First-principles data

Crystal, Space group, Method, Remark, Formation enthalpy [eV atom⁻¹], experiment
ZrNbS4, "P2/m, monoclinic", r²SCAN+D3(BJ), -, -1.53, -
BaBiTe2F, "C2/m, monoclinic", LAK, doubtful: it includes the strain energy of another functional's geometry, -1.74, -
InAl4P2As3, "Imm2, orthorhombic", PET-MAD-S 1.6 (machine-learned potential), -, -0.60, -
ZnPd2Ag, "Fm-3m, cubic", RPA@r²SCAN, -, -0.34, -
Ba2CoCuN2, "Pmmm, orthorhombic", r2SCAN, doubtful, -0.46, -
HfAlNbN3, "P3m1, trigonal", PET-OMat-S (machine-learned potential), -, -1.28, -
ZrAu6Al, "P4/mmm, tetragonal", r²SCAN+SOC, -, -0.26, -
GaAl7As8, "Pmm2, orthorhombic", HSE06, doubtful: it includes the strain energy of another functional's geometry, -0.62, -
RhGe2, "Fm-3m, cubic", PBEsol, -, -0.36, -
TiTaFeNi, F-43m, r²SCAN+rVV10, doubtful, -0.16, -
Cs2Sr2AsSb, "P4mm, tetragonal", PBEsol, -, -0.80, -
AuCl3, P21/c, PBEsol+D3, doubtful: it includes the strain energy of another functional's geometry, -0.30, formation enthalpy -118.4 kJ/mol (298 K)